DFT results

Calculations on the tin indium oxide Sn3In2O6 (I4/mmm, no. 139) with PBE (remark: doubtful: it includes the strain energy of another functional's geometry) yield a ΔHf of -1.03 eV per atom.
Calculations on the silver aluminum gallium oxide Ag4AlGa3O8 (P-3m1, no. 164) with PBE yield a ΔHf of -1.42 eV per atom.
Calculations on the copper silver bromide CuAgBr2 (P-4m2, no. 115) with PBE (remark: doubtful: it includes the strain energy of another functional's geometry) yield a ΔHf of -0.34 eV per atom.
Calculations on the yttrium phosphide YP2 (P6/mmm, no. 191) with PBE (remark: doubtful: it includes the strain energy of another functional's geometry) yield a ΔHf of -0.74 eV per atom.
Calculations on the lead tin oxide PbSnO3 (C2/m, no. 12) with MACE-MPA-0 (machine-learned potential) yield a ΔHf of -1.55 eV per atom.
With PBE+D3(BJ), we obtain for Al2SeTe2 (R-3m) a ΔHf of -0.43 eV per atom.
With LDA, we obtain for the yttrium scandium nitride Y2Sc3N5 (Immm, no. 71) (remark: doubtful: it includes the strain energy of another functional's geometry) a ΔHf of -2.15 eV per atom.
With PBE, we obtain for Sc2ZnO4 (R3m) a ΔHf of -2.85 eV per atom.